First-principles data

Within hybrid DFT (HSE06), Lu1 O4 Y1 (C2/m) (remark: doubtful: it includes the strain energy of another functional's geometry) is found to have a mixing enthalpy with respect to C2/m YO2 and C2/m LuO2 of 0.486 meV/atom.